First-principles data

amorphous In-Ga-Zn oxide (In:Ga:Zn = 2:1:3), O atom (bonded to 1 In, 1 Ga and 2 Zn at 1.94 to 2.27 Å), defect-free, quenched sample 6 by r²SCAN with semicore states (remark: such values missed their lab check; a learned potential made the glass; the sign means little, as η is near 1) → quadrupole coupling C_Q of ¹⁷O 1.98 MHz
amorphous InGaZnO_x (In/Ga/Zn molar ratio 2/3/1), O atom (bonded to 2 In, 1 Ga and 1 Zn at 2.01 to 2.19 Å), melt-quench model no. 6, without defects by r²SCAN with semicore states (remark: such values missed their lab check; a learned potential made the glass; the sign means little, as η is near 1) → quadrupole coupling C_Q of ¹⁷O 2.84 MHz
amorphous Ga-Zn oxide (Ga:Zn = 2:1), O atom (bonded to 1 Ga and 2 Zn at 1.87 to 1.91 Å), defect-free, quenched sample 5 by LAK on r²SCAN geometries (remark: such values missed their lab check; a learned potential made the glass) → quadrupole coupling C_Q of ¹⁷O 5.16 MHz
amorphous InGaZnO_x (In/Ga/Zn molar ratio 3/2/1), O atom (bonded to 2 In and 2 Zn; 2.52 Å from the defect) at an O vacancy holding one H (charge -1; as H on metal; the missing O was bonded to 1 In, 1 Ga and 2 Zn; nearest metals Ga at 1.8 Å, Zn at 2.1 Å, In at 2.4 Å, Zn at 2.7 Å and Ga at 3.2 Å) by DFT-r2SCAN (remark: such values missed their lab check; a learned potential made the glass; it may ionize in a larger cell; metals trap two of the electrons, and in HSE06 such forms are almost never as stable as charge +1) → quadrupole coupling C_Q of ¹⁷O 1.74 MHz, field-gradient asymmetry η 0.33